DFT results

[HISS] cubic Sn4Fe4Os3RuZr4 [P-43m]: cell volume per atom = 16 Å^3/atom
[DFT-PBEsol] tetragonal Si5C [P-4m2], point defect V_{Si}^0 (site 3 of 6), 48-atom cell, C-rich (remark: doubtful): formation enthalpy = 2.0 eV
[DFT (LDA)] tetragonal ZnNiTi4 [P4/mmm], (110)-oriented surface, 6.3 Å film: DOS near E_F (about ±0.2 eV) = 1.324 states/eV per atom, spin polarization ratio near the Fermi energy = 12.15 %, maximum atom-resolved spin moment = 0.872 μB
[DFT-HSE06] tetragonal ZnPd6Mo [P4/mmm], point defect Nb_{Mo}, 1 in 4: DOS near E_F (about ±0.4 eV) = 0.276 states/eV per atom
[HSE12] tetragonal SnCuAg2S4 [I-4], point defect Sn_{i}^0, 32-atom cell: DOS near E_F (about ±0.4 eV) = 0.175 states/eV per atom
[DFT-r2SCAN] cubic AlCoRh2 [Fm-3m], (110)-oriented surface, 8.3 Å film: calculated bandgap = 0.0 eV
[DFT-PBEsol] tetragonal AuPt9V2 [P4/mmm], point defect v_{Pt}^0 (site 1 of 4), 24-atom cell, from the pure elements: formation enthalpy = 1.1 eV
[WC] tetragonal Cu2PdY3 [P4/mmm], (110)-oriented surface, 9.7 Å film (remark: doubtful: it includes the strain energy of another functional's geometry): surface energy σ = 1.2 J/m²
[N12] tetragonal Al2Rh3Fe [P4/mmm]: DOS near E_F (about ±0.2 eV) = 0.562 states/eV per atom, spin polarization ratio near the Fermi energy = -66.31 %, maximum atom-resolved spin moment = 2.987 μB
[N12] rhombohedral Fe3MoZr2 [R-3m], point defect Y_{Zr}, 1 in 12 (remark: doubtful: it includes the strain energy of another functional's geometry): substitution energy = 0.8 eV
[GW (G0W0@r2SCAN)] triclinic KCl3 [P-1], (001)-oriented surface, 22.8 Å film: calculated E_g (direct) = 5.786 eV
[DFT-r2SCAN] SrMgPd [Pnma], (100) surface, 15.0 Å film: work function = 3.6 eV
[r2SCAN+D3(BJ)] orthorhombic Cd3S2Se [Fdd2]: calculated E_g (direct) = 1.333 eV
[DFT-r2SCAN] monoclinic Rh3Ir3Sc2B4 [P2/m], point defect Ru_{Ir} (site 1 of 2), 1 in 6: a-axis lattice constant = 5.482 Å, cell parameter along the b axis = 2.910 Å, cell length c = 9.529 Å, ⟨d_NN⟩ (dopant site, 4-fold coordination) = 2.132 Å, change in cell volume per atom = -0.344 %
[DFT-r2SCAN] tetragonal Ni9Co2Rh [P4/mmm], point defect Au_{Rh}, 1 in 4: DOS near E_F (about ±0.4 eV) = 1.068 states/eV per atom, spin polarization ratio near the Fermi energy = -71.39 %, total spin moment m_s of the cell = 46.08 μB, maximum atom-resolved spin moment = 2.067 μB
[r2SCAN+SOC] tetragonal Sn6Ru4Y [I-42m], (001)-oriented surface, 14.7 Å film: DOS near E_F (about ±0.2 eV) = 0.447 states/eV per atom
[DFT-PBEsol] ZrTa2MoSiGe [C2]: DOS near E_F (about ±0.4 eV) = 0.697 states/eV per atom, ZrTa2MoSi2–ZrTa2MoGe2 mixing energy (Fmm2 endmembers as reference) = 5.796 meV/atom
[DFT-HSE06] Ti6Al2O [P-3m1], (0001) surface, 4.6 Å film (remark: doubtful): work function = 4.7 eV
[DFT-HSE06] trigonal MoZrSeTe3 [P3m1], point defect I_{Te} (site 3 of 3), 1 in 12 (remark: doubtful: it includes the strain energy of another functional's geometry): substitution energy = -0.3 eV
[mBEEF] monoclinic Al4GaP4As [Cm], point defect Al_{P}^0 (site 2 of 4), 30-atom cell (remark: doubtful: the cell isn't fully relaxed): calculated widest band gap in the vicinity of the Fermi level = 0.671 eV, calculated energy gap between occupied and unoccupied states = 0.000 eV
[mBEEF] tetragonal Co3Fe2 [I4/mmm], point defect Ir_{Co} (8-fold site), 1 in 15 (remark: doubtful: it includes the strain energy of another functional's geometry): substitution energy = 0.2 eV
[DFT-HSE06] monoclinic Sn3Pb4S7 [C2], point defect Ag_{Pb} (site 3 of 4), 1 in 8: calculated widest band gap in the vicinity of the Fermi level = 0.233 eV, calculated energy gap between occupied and unoccupied states = 0.000 eV
[PET-MAD-S 1.6 (machine-learned potential)] Hf5Ga2Sb [Fmmm], neutral Ga vacancy, 32-atom cell, from the pure elements: formation enthalpy = 2.9 eV
[HSEsol] tetragonal Bi2Mn2Ba [I4/mmm], (101)-oriented surface, 12.9 Å film (remark: not the ground state): DOS near E_F (about ±0.2 eV) = 0.235 states/eV per atom, spin polarization ratio near the Fermi energy = 8.25 %, maximum atom-resolved spin moment = 4.302 μB
[DFT-HSE06] orthorhombic AgNaO [Cmme], point defect V_{Na}^0, 24-atom cell: calculated widest band gap in the vicinity of the Fermi level = 1.987 eV, calculated energy gap between occupied and unoccupied states = 0.000 eV
[DFT-PBEsol] monoclinic V2SrO5 [P2_1/m], point defect Na_{Sr}, 1 in 4 (remark: doubtful): total spin moment m_s of the cell = 0.007 μB, maximum atom-resolved spin moment = 0.661 μB
[DFT-r2SCAN] tetragonal Hf3Si2 [P4/mbm], point defect Ga_{Si}, 1 in 12: DOS near E_F (about ±0.4 eV) = 0.629 states/eV per atom
[DFT-HSE06] triclinic Al2Ga2P3As [P1], point defect Ga_{P}^0 (site 6 of 6), 32-atom cell (remark: doubtful: the moment doesn't fit the electron count, so bands are partly filled on this k-mesh): calculated widest band gap in the vicinity of the Fermi level = 0.757 eV, calculated energy gap between occupied and unoccupied states = 0.000 eV, total spin moment m_s of the cell = 1 μB, maximum atom-resolved spin moment = 0.190 μB
[DFT-PBEsol] cubic GaAuBa [P2_13] (remark: without LO-TO splitting): top zone-centre optical mode = 207 cm⁻¹
[DFT-r2SCAN] monoclinic Sn2GeSiO8 [P2/m]: ΔH_f = -2.0 eV per atom
[PET-OMAD-S+D3(BJ) (machine-learned potential)] rhombohedral Al3Ga2As2Sb3 [R3m], (11-20)-oriented surface, 4.2 Å film: surface energy σ = 0.7 J/m²
[DFT-r2SCAN] tetragonal InFe2Zr2 [P4/mbm]: a-axis lattice constant = 7.243 Å, cell length c = 3.449 Å